{"formula": "V33Cr3B16As6", "sg": "I4", "xc": "r2SCAN", "energy of formation [eV/atom]": -0.75}
{"formula": "ZnGe2(NH3)2(CH3)2SeS3", "sg": "P1", "xc": "G0W0 from r2SCAN", "least direct gap by G0W0 from r2SCAN [eV]": 5.07, "excess of the least direct gap over the band gap by G0W0 from r2SCAN [eV]": 0.05}
{"formula": "K2TlBi2F10", "sg": "P2_1/c", "xc": "r2SCAN", "net moment [μB/atom]": 0.00}
{"formula": "CsSmSe2", "sg": "R-3m", "xc": "HSE06", "remark": "4f levels left out", "calculated band gap [eV]": 2.55}
{"formula": "NiHf2GeTe5", "sg": "R-3m", "xc": "r2SCAN+rVV10", "density [g/cm³]": 7.68, "energy above competing phases [meV/atom]": 26, "cohesive energy [eV/atom]": 4.58, "states at Fermi level [per eV per atom]": 0.37}
{"formula": "Sr2Sb", "sg": "I4/mmm", "case": "(001)-oriented surface", "xc": "r2SCAN+rVV10", "surface energy [J/m2]": 0.56}
{"formula": "PtWSe3", "sg": "P312", "xc": "r2SCAN+rVV10", "energy of formation [eV/atom]": -0.47}
{"formula": "ScSn2SbS6", "sg": "P1", "xc": "HSE06+D3", "calculated least direct gap [eV]": 1.54, "density [g/cm³]": 4.45}
{"formula": "NiAs-type CoSe", "sg": "P6_3/mmc", "xc": "r2SCAN+rVV10", "states at Fermi level [per eV per atom]": 0.494}
{"formula": "Pd2InSb", "sg": "Pmn2_1", "xc": "r2SCAN", "volume [Å³/atom]": 19.5}
{"formula": "Ta3Mo3C", "sg": "P4/nmm", "xc": "r2SCAN", "density [g/cm³]": 13.34, "energy above competing phases [meV/atom]": 45, "cohesive energy [eV/atom]": 7.25, "states at Fermi level [per eV per atom]": 0.41}
{"formula": "Pb9Ti5O28", "sg": "P-1", "xc": "HSE06 with spin-orbit coupling", "calculated band gap [eV]": 2.35}
{"formula": "SiP2N4S", "sg": "Pca21", "xc": "r2SCAN+rVV10", "density [g/cm³]": 2.86, "energy above competing phases [meV/atom]": 89, "cohesive energy [eV/atom]": 4.86}
{"formula": "La4O5", "sg": "P-3m1", "xc": "r2SCAN", "net moment [μB/atom]": 0.01}
{"formula": "VPd5Te2", "sg": "I4/mmm", "xc": "PBEsol", "shear modulus [GPa]": 50, "Young's modulus [GPa]": 123}
{"formula": "InTaN", "sg": "Ima2", "xc": "r2SCAN", "volume [Å³/atom]": 15.8}
{"formula": "AgInZrTe4", "sg": "P4/nmm", "xc": "r2SCAN+rVV10", "density [g/cm³]": 6.65, "energy above competing phases [meV/atom]": 216, "cohesive energy [eV/atom]": 3.54, "states at Fermi level [per eV per atom]": 0.37}
{"formula": "BiOS", "sg": "Cmce", "xc": "r2SCAN+rVV10", "net moment [μB/atom]": 0.00}
{"formula": "NaSr6Ni3O12", "sg": "R32", "xc": "r2SCAN", "energy of formation [eV/atom]": -2.22}
{"formula": "Pd2CoSi", "sg": "Pnma", "case": "(011)-oriented surface", "xc": "r2SCAN", "surface energy [J/m2]": 1.63}
{"formula": "ZnWN2", "sg": "P3m1", "case": "(11-20)-oriented surface", "xc": "r2SCAN", "surface energy [J/m2]": 2.40}
{"formula": "SrScCoRuAg", "sg": "Pmc2_1", "xc": "r2SCAN", "largest atomic moment [μB]": 1.75, "magnetisation [T]": 0.00, "size of the spin polarisation at Fermi level [%]": 0.00, "lead of parallel spins over the best other order [meV per magnetic atom]": -31}
{"formula": "Mn2CoSi3", "sg": "P21", "xc": "r2SCAN", "density [g/cm³]": 6.15, "energy above competing phases [meV/atom]": 28, "cohesive energy [eV/atom]": 4.56, "states at Fermi level [per eV per atom]": 0.23}
{"formula": "MnAl4O8", "sg": "P21/c", "xc": "HSE06", "calculated least direct gap [eV]": 3.04, "density [g/cm³]": 4.33, "energy above competing phases [meV/atom]": 29}
{"formula": "CuAlSn2", "sg": "Cmmm", "xc": "r2SCAN", "energy of formation [eV/atom]": -0.03}
{"formula": "Co7Ge", "sg": "Pm-3", "xc": "r2SCAN", "volume [Å³/atom]": 11.3}
{"formula": "GeAs2S", "sg": "P-3m1", "xc": "rev-vdW-DF2", "energy of formation [eV/atom]": -0.13}
{"formula": "Mn3AlAs3", "sg": "P3m1", "xc": "r2SCAN+rVV10", "density [g/cm³]": 4.70, "energy above competing phases [meV/atom]": 70, "cohesive energy [eV/atom]": 3.73, "states at Fermi level [per eV per atom]": 0.13}
{"formula": "HfTi4N", "sg": "C2/c", "case": "(111)-oriented surface", "xc": "r2SCAN", "surface energy [J/m2]": 2.24}
{"formula": "AlB", "sg": "P2/m", "xc": "r2SCAN", "energy of formation [eV/atom]": -0.01}
{"formula": "BaSrCu2S3", "sg": "I4mm", "xc": "r2SCAN", "density [g/cm³]": 4.20, "energy above competing phases [meV/atom]": 162, "cohesive energy [eV/atom]": 4.28}
{"formula": "CoIr2S5", "sg": "P-1", "xc": "r2SCAN+rVV10", "size of the spin polarisation at Fermi level [%]": 86}